Simulation summary

| Compound | Functional | Remark | Desorption rate constant at 200 °C, log10(k/s⁻¹) | Desorption rate constant at 300 °C, log10(k/s⁻¹) | Desorption rate constant at 400 °C, log10(k/s⁻¹) |
|---|---|---|---|---|---|
| BCl3 adsorbed on Mo(111) | detailed balance with unit sticking on optB88-vdW//rev-vdW-DF2 | the same calculation in rev-vdW-DF2 missed its lab check on binding energies | -11.2 | -6.5 | -3.2 |